Computed values

We ran HISS on an N vacancy with added H near the interface of Si3N4 on the polar faces of GaN (6.0 Å into the GaN from interface 2, the N face, (000-1), of GaN against Si3N4) (remark: one site in one model; shallow levels aren't counted; the passivant doesn't stay bonded at the defect) and found that its thermodynamically stable charge state for EF at the GaN valence band maximum is 2 e and its thermodynamically stable charge state at EF = E_CBM in GaN is 0.00 e. We ran HISS on an O vacancy with added H near the interface of SiO2 on the polar faces of GaN (2.5 Å into the amorphous SiO2 from interface 1, the Ga face, (0001), of GaN against SiO2) (remark: one site in one model; shallow levels aren't counted; the passivant doesn't stay bonded at the defect; the defect moves or rebonds away from this site) and found that its thermodynamically stable charge state for EF at the GaN valence band maximum is 3 e and its thermodynamically stable charge state at EF = E_CBM in GaN is -1 e.